With r2SCAN, we obtain for an In atom (bonded to 6 O at 2.10 to 2.35 Å) in amorphous InGaZnO4 of low density (5.53 g/cm³) (defect-free, quenched sample 1) (remark: such values missed their lab check, which had only other elements; a learned potential made the glass) a C_Q(¹¹⁵In) of 232 MHz and an EFG asymmetry parameter η of 0.59.

Calculations on an In atom (bonded to 6 O at 2.11 to 2.24 Å) in In-Ga-Zn oxide (amorphous, 3:1:1 metal atomic ratio) (quenched sample no. 1, free of defects) with LAK on r2SCAN geometries (remark: such values missed their lab check, which had only other elements; a learned potential made the glass) yield a C_Q(¹¹⁵In) of 116 MHz.

Calculations on an In atom (bonded to 6 O at 2.13 to 2.33 Å) in In-Ga-Zn oxide (amorphous, 3:2:1 metal atomic ratio) (quenched sample no. 2, free of defects) with r2SCAN with semicore states (remark: such values missed their lab check, which had only other elements; a learned potential made the glass) yield a C_Q(¹¹⁵In) of 200 MHz.

Calculations on an In atom (bonded to 5 O; to 4 O without the defect; 3.90 Å from the defect) at an O vacancy holding one H (charge +1; as H on metal; the missing O was bonded to 4 In; nearest metals In at 2.0 Å, In at 2.2 Å, In at 2.8 Å, In at 3.0 Å and In at 3.6 Å) in non-crystalline In-Zn oxide of metal composition In:Zn = 5:1 with LAK on r2SCAN geometries (remark: such values missed their lab check, which had only other elements; a learned potential made the glass) yield a C_Q(¹¹⁵In) of 118 MHz.

With r2SCAN, we obtain for an In atom (bonded to 5 O and 1 H; to 6 O without the defect; 1.88 Å from the defect) at interstitial H (charge -1; as H on metal; nearest metals Zn at 1.8 Å, In at 1.9 Å, Zn at 2.5 Å, In at 2.7 Å and Ga at 3.3 Å) in In-Ga-Zn oxide (amorphous, 3:1:2 metal atomic ratio) (remark: such values missed their lab check, which had only other elements; a learned potential made the glass; usually not the lowest form at this charge; includes a lasting rearrangement of the glass) a C_Q(¹¹⁵In) of 152 MHz and an EFG asymmetry parameter η of 0.70.

With LAK on r2SCAN geometries, we obtain for an In atom (bonded to 6 O; 2.97 Å from the defect) at interstitial H (charge -1; as H on metal; nearest metals In at 1.8 Å, In at 2.0 Å, Ga at 2.8 Å, In at 3.0 Å and Ga at 3.1 Å) in amorphous In-Ga oxide (In:Ga = 3:1) (remark: such values missed their lab check, which had only other elements; a learned potential made the glass; usually not the lowest form at this charge) a C_Q(¹¹⁵In) of 200 MHz.

Calculations on an In atom (bonded to 6 O at 2.06 to 2.39 Å) in In-Ga-Zn oxide (amorphous, 2:2:1 metal atomic ratio) (quenched sample no. 4, free of defects) with LAK on r2SCAN geometries (remark: such values missed their lab check, which had only other elements; a learned potential made the glass) yield a C_Q(¹¹⁵In) of 273 MHz.

Calculations on an In atom (bonded to 5 O at 2.05 to 2.18 Å) in In-Ga-Zn oxide (amorphous, 1:1:2 metal atomic ratio) (quenched sample no. 2, free of defects) with HSE06 on r2SCAN geometries (remark: such values missed their lab check, which had only other elements; a learned potential made the glass) yield a C_Q(¹¹⁵In) of 347 MHz.

With LAK on r2SCAN geometries, we obtain for an In atom (bonded to 6 O at 2.12 to 2.26 Å) in In-Ga-Zn oxide (amorphous, 10:1:1 metal atomic ratio) (quenched sample no. 4, free of defects) (remark: such values missed their lab check, which had only other elements; a learned potential made the glass) a C_Q(¹¹⁵In) of -113 MHz.

Calculations on an In atom (bonded to 5 O at 2.03 to 2.26 Å) in amorphous In-Ga-Zn oxide (In:Ga:Zn = 1:4:1) (defect-free, quenched sample 1) with r2SCAN (remark: such values missed their lab check, which had only other elements; a learned potential made the glass; the sign means little, as η is near 1) yield a C_Q(¹¹⁵In) of -241 MHz and an EFG asymmetry parameter η of 0.91.

Calculations on an In atom (bonded to 5 O; to 6 O without the defect; 3.95 Å from the defect) at interstitial H (charge -1; as H on metal; nearest metals Zn at 1.6 Å, Zn at 2.0 Å, Ga at 2.5 Å, In at 3.2 Å and In at 3.2 Å) in In-Ga-Zn oxide (amorphous, 4:2:3 metal atomic ratio) with r2SCAN (remark: such values missed their lab check, which had only other elements; a learned potential made the glass; usually not the lowest form at this charge) yield a C_Q(¹¹⁵In) of -214 MHz and an EFG asymmetry parameter η of 0.28.

Calculations on an In atom (bonded to 6 O; 3.65 Å from the defect) at an O vacancy holding two H (charge 0; as two H on metals; the missing O was bonded to 1 In and 2 Zn; nearest metals Zn at 2.2 Å, In at 2.2 Å, Zn at 2.4 Å, In at 2.9 Å and Zn at 3.2 Å) in In-Ga-Zn oxide (amorphous, 2:1:3 metal atomic ratio) with HSE06 on r2SCAN geometries (remark: such values missed their lab check, which had only other elements; a learned potential made the glass) yield a C_Q(¹¹⁵In) of -225 MHz.